Simulation summary

With r2SCAN molecular dynamics, we obtain for one impact of a neutral 15 eV He atom on bare (100) face of W (incident along the normal, on a line that passes 1.45 Å from W at the top and 1.70 Å from W at the top, slab at 0 K, depths below the host's highest atom, negative above it) (remark: one trajectory, not a mean) a potential energy change ΔV at 17 fs along the trajectory of 13.53 eV, a potential energy change ΔV at 18.9 fs along the trajectory of 10.27 eV, a potential energy change ΔV at 27.5 fs along the trajectory of 4.00 eV, a potential energy change ΔV at 33.5 fs along the trajectory of 1.87 eV, a potential energy change ΔV at 41.7 fs along the trajectory of 0.99 eV and a potential energy change ΔV at 47 fs along the trajectory of 1.19 eV. With r2SCAN molecular dynamics, we obtain for one impact of a neutral 25 eV Ar atom on Si(100)-(2×1), with one Cl on each dimer atom (incident along the normal, aimed at a point 0.1 Å from the highest Si atom, on a line that passes 0.75 Å from Cl 1.9 Å above the top and 0.10 Å from Si at the top, slab at 0 K, depths below the host's highest atom, negative above it) (remark: one trajectory, not a mean) a potential energy change ΔV at 1.2 fs along the trajectory of -0.01 eV, a potential energy change ΔV at 7.1 fs along the trajectory of 0.08 eV, a potential energy change ΔV at 13 fs along the trajectory of 1.09 eV, a potential energy change ΔV at 19.3 fs along the trajectory of 6.33 eV, a potential energy change ΔV at 23.8 fs along the trajectory of 10.74 eV and a potential energy change ΔV at 29.6 fs along the trajectory of 7.75 eV.